DFT results

At the r²SCAN level, CeCdAsO (P4/nmm) shows an average Bader charge of Ce of 2.01 e, an average Bader charge of Cd of 0.42 e, an average Bader charge of As of -1.09 e and an average Bader charge of O of -1.34 e.